Formula & Symmetry & Case & Theory & Result \\
\hline
orthorhombic N & C2221 & pressurized to 2 GPa & MACE-MPA-0+D3(BJ) (machine-learned potential) & lowest Γ-point phonon frequency excluding acoustic modes (imaginary reported as negative) 86.72 cm⁻¹ \\
TiRhAg2 & I4/mmm & - & PET-OMat-S (machine-learned potential) & lowest Γ-point phonon frequency excluding acoustic modes (imaginary reported as negative) 87.29 cm⁻¹ \\
tetragonal GaAl2P2As & I-4m2 & +4.5% [110] uniaxial strain & r2SCAN meta-GGA & lowest Γ-point phonon frequency excluding acoustic modes (imaginary reported as negative) 101.8 cm⁻¹; average κ_L at 300 K 44.46 W/m·K; lattice thermal conductivity perpendicular to the c axis at 300 K 51.82 W/m·K; κ_l,avg (300 K, no isotope scattering) 45.65 W/m·K \\
orthorhombic Ga5N2As3 & Imm2 & - & DFT (PBEsol) & lowest Γ-point phonon frequency excluding acoustic modes (imaginary reported as negative) 58.85 cm⁻¹ \\